Computed values

formula & space group & method & remark & energy of mixing from NbRu2Pt and TaRu2Pt in the P4/mmm structure [meV/atom] \\
\hline
NbPt3Ru6Ta2 & C2/m & AM05 & doubtful: it includes the strain energy of another functional's geometry & 0.026 \\